r2SCAN gives Ba2InNbO6 in P4/mmm a calculated direct band gap of 1.808 eV. LDA predicts that Pb2Pd3Ge in R-3m has a density of electronic states g(E) within roughly 0.2 eV on either side of the Fermi level of 0.532 states/eV per atom. r2SCAN predicts that Sn2GeC2 in Imm2 has a crystal density of 5.750 g/cc, an average distance from each atom to its closest neighbor of 2.043 angstrom, a lattice parameter along the a axis of 2.977 angstrom, a b of 3.353 angstrom, a unit-cell parameter c of 38.66 angstrom and a C-site bond length averaged over the 4 nearest neighbours of 1.988 angstrom. r2SCAN gives Ca₂Cu₆P₅ in I4/mmm, #139 a density of electronic states g(E) within roughly 0.4 eV on either side of the Fermi level of 0.186 states/eV per atom. r2SCAN predicts that CrSi2 in P6422 (-1.2% uniaxial strain along [0001]) has a lowest Γ-point phonon frequency excluding acoustic modes (imaginary reported as negative) of 209.1 1/cm. LDA predicts that anatase-type zirconium(IV) oxide has a lowest Γ-point phonon frequency excluding acoustic modes (imaginary reported as negative) of 121.2 1/cm, a mean clamped-ion dielectric constant of 4.468, an isotropically averaged refractive index n(λ → ∞) of 2.114 and a birefringence (ne − no) of -0.048. In experiments on ZrO2 (baddeleyite, P21/c), the size of the birefringence is 0.07 (single crystal, at 589 nm). In experiments on ZrO2 (phase not stated), the electronic permittivity is 4.8 (from refractive index squared) and the refractive index is 2.2 (average index). MEAM (force field) predicts that Mn2FeCo in P4mm (+1.5% biaxial strain in the (110) plane, other dimensions held) has a ΔE vs. the undeformed cell of 6.159 meV atom⁻¹ and an average in-plane stress (σxx + σyy)/2 (tensile > 0) of 5.349 GPa. PBEsol+U predicts that HfSi₂O₆ in C222, #21 (P = 3 GPa) has a V/N of 16 A^3/atom.